* 4H-carborundum, missing silicon atom complexed with a magnesium substitutional on silicon, kk configuration on Si sites, total magnetic moment 0 μ_B for q = 0 and 1 μ_B for q = -1, metastable configuration for q = -1: DD-r²SCAN + one-dimensional multiphonon theory with HSE06 coupling (remark: the same atoms are lower as another defect; the spin is unsure; may be a broken-symmetry spin state; from an extrapolated curve; other routes probably dominate; such values missed their lab check badly, and real capture can be far faster) direct multiphonon hole capture cross-section at room temperature, charge state -1 2.7e-21 cm²
* alpha-aluminium oxide, bismuth substitutional on aluminum, net spin moment: 1 μB for charge +1, 0 μB for charge 0: HISS + one-dimensional multiphonon theory with HSE06 coupling (remark: such values missed their lab check badly, and real capture can be far faster) direct multiphonon hole capture cross-section at room temperature, charge state 0 1.6e-22 cm²
* monoclinic gallia, gold substitutional on gallium, Ga site with 6 O ligands, mean bond length 2.00 Å, net spin moment 0 μB when the charge is +2 and 1 μB when it is +1: DD-r²SCAN + one-dimensional multiphonon theory with HSE06 coupling (remark: the host also self-traps holes; the repulsion is overstated; such values missed their lab check badly, and real capture can be far faster) direct multiphonon hole capture cross-section at room temperature, charge state +1 9.4e-21 cm²
* wurtzite gallium(III) nitride [P63mc, hexagonal], arsenic substitutional on nitrogen complexed with an arsenic substitutional on nitrogen, net spin moment: 0 μB for charge +2, 1 μB for charge +1: r²SCAN + one-dimensional multiphonon theory with HSE06 coupling (remark: depends on where the coupling is taken; such values missed their lab check badly, and real capture can be far faster) direct multiphonon hole capture cross-section at room temperature, charge state +1 2.4e-16 cm²